Simulation summary

compound & space group & functional & enthalpy of formation [eV atom⁻¹] \\
\hline
Ta2Mo4C5 & P1 & PET-MAD-S 1.6 (machine-learned potential) & -0.29 \\